Sc5Ga2Si (Fmmm), neutral Ga-on-Sc antisite (14-fold site), 32-atom cell, from the pure elements / PBEsol (remark: doubtful: it relaxed to a cell whose proportions differ from the given one's by over 8%) / E_form -0.01 eV
Nb5Cr (Cmmm, No. 65), Zr(Nb) (site 2 of 3), 2.22% Zr doping / PBEsol (remark: doubtful) / density of states within about 0.4 eV of the Fermi energy 1.241 states/eV per atom